First-principles data

amorphous HfO$_2$ with 6.7 OH/nm², reaction O-H* + Hf(NEtMe)4 → O-Hf(NEtMe)3* + HNEtMe (Hf(NEtMe)4 = tetrakis(ethylmethylamido)hafnium) at a full inhibitor layer of acetylacetone (enol) (bound by Hacac + OH* → C5H7O2* + H2O; 3.3 per nm²), less one molecule per cell,, 1.19 nm² supercell, gas pressure 10 Pa by transition-state theory on rev-vdW-DF2//r2SCAN+rVV10 (remark: not checked against measurements; one patch of a glass that a learned potential made; with estimated vibrations) -> decadic logarithm of the reverse reaction rate constant, k in s⁻¹, at 250 °C 13.0, log10 of the probability of reaction per gas-surface collision at 250 °C -24.6
gaseous RhF(CO)3, name: tricarbonylfluororhodium by ωB97M-V without VV10//ωB97X-D3(BJ) (remark: not checked against measurements) -> mean static electronic polarizability ⟨α⟩ 11.5 Å3
reactant complex of the gas-phase reaction Hf(MeCp)2(CH3)2 + HOSiH2OSiH2OH → Hf(OSiH2OSiH2OH)(MeCp)2(CH3) + CH4, singlet; second reactant: a molecular model of a pair of neighbouring silanols; surface modeled: silica by ωB97X-D3(BJ) -> entropy with respect to the infinitely separated reactants (298 K, 1 bar) -176.3 J/(mol K), net Hirshfeld charge on the first reactant moiety 0.09 e
TS1 for Ti–O cleavage by H$_3$PO$_4$ in the TiO$_2$ cluster model Ti(OH)$_2$F-OTi(OH)$_3$ in aqueous solution, 3 further explicit waters, etchant at 1 mol/L, a path on which the metal first binds the new group; at this point: Ti-O forms by ωB97M-V/SMD//B3LYP-D4 -> Wiberg bond index (WBI) for the Ti-O bond to the departing group 0.99, intrinsic atomic orbital (IAO) charge on the Ti center 1.57 e, IAO charge on the leaving O -0.73 e, Wiberg bond order (WBO) of the forming titanium–oxygen bond 0.08
single Pd adatom on a free-standing pristine 1H-MoTe$_2$ monolayer by RPBE on r2SCAN+rVV10 geometries (remark: not checked against measurements) -> energy barrier for passing through the monolayer from the landing site 1.25 eV
an adlayer of atomic P on Cu(111), 0.9 nm² cell by optB88-vdW//rev-vdW-DF2 -> ΔE$_f$ per adsorbate at 15.5 nm^-2 vs. PH$_3$(g) and H$_2$(g), mean -0.43 eV
germanium (space group Fd-3m) substitutionally doped with aluminum to 3.4×10²⁰ atoms/cm³ (0.781 atomic percent), periodic array of neutral dopants, at the undoped r2SCAN lattice, conduction band edge taken at L by DFT (r2SCAN) (remark: the same calculation in HSE06 missed its lab check) -> relative change in the optical effective mass due to spin-orbit coupling for the undoped host at the same hole density in the rigid-band approximation 18 %
GaMe3 adsorbed on Si(100)-(2×1), with one Cl on each dimer atom, molecular adsorbate, areal density 0.85 nm⁻² by r2SCAN+rVV10 (remark: at best metastable, as a reacted form is lower in r2SCAN+rVV10) -> d$_{min}$(Ga_ads···Cl_surf), nonbonded 3.12 Å
formation of cyclo[C(CH$_2$CH$_3$)CH$_2$CH$_2$CHCHCH]* and H* from cyclo[C(CH$_2$CH$_3$)CH$_2$CH$_2$CH$_2$CHCH]* on the Ru(10-15) facet by rev-vdW-DF2 (remark: not checked against measurements) -> surface reaction energy ΔE, each adsorbate in its own cell -0.37 eV
fluorite-type NiSi$_2$, B-on-Si substitution by RPBE (remark: not checked against measurements) -> trace of the relaxation volume tensor -8.9 Å3, strain derivative of the formation energy under tensile biaxial strain in the (001) plane 44 meV/%, dE_f/dε (uniaxial stress ∥ [100], tensile ε > 0) 13 meV/%
amorphous InGaZnO4 with 6.9 OH per nm², reaction O-H* + HfCl4 → O-HfCl3* + HCl, 1.16 nm² cell, gas at 10 Pa by transition-state theory on ωB97M-V//r2SCAN+rVV10 (remark: r2SCAN+rVV10 missed its lab check on sticking probabilities; includes a rearrangement of the surface; one patch of a glass that a learned potential made; the adsorbed molecule has a nearly broken bond; the slab has a lower form) -> log10 of the site-normalized net reaction rate in s⁻¹ at 150 °C, with competing channels neglected -5.9, log10 of the site-normalized net reaction rate in s⁻¹ at 250 °C, with competing channels neglected -2.3, log10 of the site-normalized net reaction rate in s⁻¹ at 350 °C, with competing channels neglected 0.1, log10 of the site-normalized net reaction rate in s⁻¹ at 450 °C, with competing channels neglected 1.9
O-deficient t-Hf$_{0.5}$Zr$_{0.5}$O$_2$ (P42/nmc) with 1.56% of O sites vacant and uncompensated, fully relaxed, single Hf$_{16}$Zr$_{16}$O$_{63}$ SQS by r2SCAN+rVV10 (remark: not checked against measurements) -> polycrystalline bulk modulus in the Hill approximation 201 GPa, polycrystalline shear modulus in the Hill approximation 73 GPa